DFT results

formula & space group & system & functional & remark & formation energy [eV per atom] \\
\hline
Co$_{3}$B$_{2}$ & #74 & - & MACE-MPA-0 (machine-learned potential) & - & -0.05 \\
ScTa$_{2}$Ga$_{4}$ & #139 & - & r2SCAN+rVV10 & - & -0.44 \\
ordered Mg$_{0.125}$Zn$_{0.875}$O & #156 & - & DFT-PBEsol & - & -1.64 \\
NbCo & Pnma & - & DFT-PBEsol & - & -0.11 \\
Cs4HgP2 & R-3m & - & vdW-DF-cx & - & -0.56 \\
Sr$_{3}$Au$_{2}$Fe$_{2}$O$_{5}$Se$_{2}$ & #139 & - & DFT (LDA) & doubtful: it includes the strain energy of another functional's geometry & -1.83 \\
Ti$_{3}$W$_{2}$Rh & #139 & I4/mmm ordering, 56% unlike pairs & OFR2 & doubtful: it includes the strain energy of another functional's geometry & -0.28 \\
KAt & #194 & - & MS-B86bl & - & -1.55 \\